Calculated properties

We ran r2SCAN+rVV10 on Ag2MgTe2 (P-3m1) and found that its density is 6.63 g/cm3 and its cohesive energy E_c is 3.05 eV per atom. We ran HSE06 on PbBi4Ta2O11Te (Pmc21) and found that its calculated band gap is 0.93 eV. When Na3Ag4Fe2Cr3O16 (Cm, monoclinic) is calculated with r2SCAN+U, the total magnetic moment per atom is 0.04 μB/atom. We ran r²SCAN on Tb4Ti3O12 (R-3, rhombohedral) and found that its E_form is -3.66 eV per atom. We ran HSE06 on Ti4WO11 (Pmm2, orthorhombic) and found that its calculated smallest direct gap is 0.88 eV, its density is 4.74 g/cm3 and its energy above the convex hull of competing phases is 64 meV per atom. We ran r²SCAN on cubic Laves phase PrNi2 and found that its density is 8.88 g/cm3, its energy above the convex hull of competing phases is 27 meV per atom and its electronic DOS g(E_F) is 0.42 per eV per atom. We ran r²SCAN on VFeCo4Ga2 (I41/amd, tetragonal) and found that its total magnetic moment per atom is 0.88 μB/atom. When Li4SiB2 (P-6m2, hexagonal) is calculated with r²SCAN, the G-modulus is 21 GPa and the elastic modulus is 51 GPa. When a (111)-oriented surface of half-Heusler NbCoSn (no spin) is calculated with r²SCAN (remark: may be polar), the surface energy per unit area is 2.17 J/m2. We ran r2SCANh on bismuth tin oxide (P212121, orthorhombic) and found that its mean atomic volume is 14.0 Å^3/atom. When zircon-type YAsO4 (I41/amd) (temperature: 300) is calculated with HSE06, the phonon thermal conductivity along c at 300 K from Boltzmann transport calculations with the HSE06 hybrid functional is 16.73 W m-1 K-1. We ran r²SCAN on GaPSe4 (I-4) and found that its density is 4.30 g/cm3, its energy above the convex hull of competing phases is -34 meV per atom and its cohesive energy E_c is 3.09 eV per atom.